Computed values

formula & space group & functional & result \\
\hline
Eu3SnI8 & Pm, monoclinic & r²SCAN+rVV10 & density 5.95 g/cm³; energy above competing phases 33 meV/atom; cohesive energy 3.35 eV/atom \\
Tl2InBr3 & Cmcm, orthorhombic & r²SCAN+rVV10 & density 6.54 g/cm³; energy above competing phases 11 meV/atom; cohesive energy 2.84 eV/atom \\
K3Cu2Mn2F12 & C2/m & r2SCAN & density 3.70 g/cm³; cohesive energy 4.10 eV/atom; states at Fermi level 0.086 per eV per atom \\
KTlO & C2/m & r²SCAN+rVV10 & density 6.33 g/cm³; energy above competing phases -108 meV/atom; cohesive energy 3.17 eV/atom \\